{"formula": "the reaction cyclo[C(C(CH3)2)CH(O)CHC(CH2)CHCH]* → cyclo[C(C(CH2)(CH3))CH(O)CHC(CH2)CHCH]* + H* on Ru(0001)", "xc": "RPBE//rev-vdW-DF2", "activation barrier from the adsorbed reactant [eV]": 0.11}